{"formula": "shorted metal-ferroelectric-metal structure of Pca2_1 Hf0.5Zr0.5O2(001) with Ti-terminated TiN(111) as top and bottom electrodes", "case": "8 cation planes thick, ordered alloy, rock-salt TiN strained to fit the film, abrupt single-domain model, polarization counted from cubic fluorite, with 1/2 O removed and 1/2 N added for each outermost cation at its top interface, polarized toward the top interface, at the interface that the polarization points toward", "xc": "r2SCAN+rVV10", "remark": "not checked against measurements; the film became distorted at an interface; the film reconstructed here", "film–electrode spacing, measured from the outermost cations to the first electrode plane [Å]": 2.63, "out-of-plane buckling of the electrode's atomic layer adjacent to the film [Å]": 0.16, "Bader charge summed over the near half of the electrode, per interface area [e/nm²]": 6.85, "average Bader charge per N atom in the film's outermost N layer [e]": -1.79, "average Bader charge per O atom in the film's outermost O layer [e]": -1.37, "furthest extent of the film's nitrogen beyond its last cation layer towards the electrode [Å]": 1.34}
{"formula": "the reaction Mo((CH3)3CN)2(N(CH3)2)2* → Mo((CH3)3CN)(N(CH3)2)2* + (CH3)3CN* on Si-terminated tetragonal MoSi2(112) precovered with 3.6 I per nm²", "case": "1.65 nm² cell", "xc": "rev-vdW-DF2", "remark": "the surface itself rearranges", "Mo-N separation at the saddle point for the dissociating bond [Å]": 3.06, "transition-state imaginary-mode wavenumber with immobile slab atoms, sign dropped [cm⁻¹]": 178, "net atomic Bader charges summed over the adsorbate in the transition state [e]": -1.02, "ΔE_ZPE‡ for the forward reaction [eV]": -0.07}
{"formula": "Na/In co-doped rocksalt ZnO with 4.17% Na and 4.17% In on the cation sites", "case": "cell and ions relaxed to zero stress, single Zn44Na2In2O48 SQS cell", "xc": "PBEsol", "remark": "the same calculation in HSE06 missed its lab check", "calculated VBM–CBM gap (counting any defect levels) [eV]": 0.78}
{"formula": "amorphous InGaZnO_x (In/Ga/Zn molar ratio 1/2/1)", "case": "Zn atom (with a share of the trapped electrons; neighbours O at 1.93, 2.00 and 2.05 Å; nearest metal Zn at 2.53 Å; 3.89 Å from the defect) at interstitial H (charge -1; as a hydroxyl; nearest metals Ga at 2.5 Å, In at 2.7 Å, In at 3.0 Å, Ga at 3.1 Å and Zn at 3.1 Å)", "xc": "r2SCAN ΔSCF", "remark": "not checked against measurements; a learned potential made the glass; it may ionize in a larger cell; metals trap two of the electrons, and in HSE06 such forms are almost never as stable as charge +1; without the cell's charged background, about 0.2 eV higher per unit of positive charge", "ΔBE(Zn 2p) relative to the Zn mean in the defect-free film [eV]": -0.59}
{"formula": "fcc Cu (perfect crystal)", "case": "uniaxial tension normal to (117) at 0 K, lateral lattice fixed, no shear, minimal cell (slip suppressed)", "xc": "RPBE", "remark": "not checked against measurements", "theoretical tensile strength from the maximum of the normal stress–strain curve [GPa]": 19.3}
{"formula": "Mn occupying Si sites at the coincidence-lattice interface of B20-structured CoSi(001) against Ti-terminated TiN(111)", "case": "Si-site substitutional solute 1.2 Å off the interface plane, 1 solute per 1.15 nm², 6:15 surface-cell ratio, 0° in-plane rotation, TiN under 1.5% and -2.4% strain", "xc": "r2SCAN", "remark": "not checked against measurements; an idealized interface, with no sites tried inside the TiN; r2SCAN probably overstates its magnetism; the host has moments that may be an artifact; the interface was relaxed in a higher electronic state", "segregation energy relative to a substitutional site in bulk CoSi (negative = favorable segregation) [eV]": -0.09}
{"formula": "zinc-blende GaAs", "sg": "F-43m", "case": "Ga on As's site next to interstitial H, net spin 1 μB at charge 0 and 0 μB at charge -1", "xc": "DD-r2SCAN + one-dimensional multiphonon theory with HSE06 coupling", "remark": "other routes probably dominate; depends on where the coupling is taken; such values missed their lab check badly, and real capture can be far faster", "electron capture cross section by direct multiphonon emission at 300 K for the defect in charge state 0 [cm²]": 6.3e-24}
{"formula": "gaseous CF2ICF2I", "case": "name: tetrafluoro-1,2-diiodoethane", "xc": "G0W0@ωB97X-D3(BJ)//ωB97X-D3(BJ)", "remark": "not checked against measurements", "binding energy of occupied level 13 counted down from the HOMO, degenerate levels counted once [eV]": 20.4, "binding energy of occupied level 14 counted down from the HOMO, degenerate levels counted once [eV]": 20.5, "binding energy of occupied level 15 counted down from the HOMO, degenerate levels counted once [eV]": 21.8, "binding energy of occupied level 16 counted down from the HOMO, degenerate levels counted once [eV]": 22.0, "binding energy of occupied level 17 counted down from the HOMO, degenerate levels counted once [eV]": 23.6, "binding energy of occupied level 18 counted down from the HOMO, degenerate levels counted once [eV]": 25.7}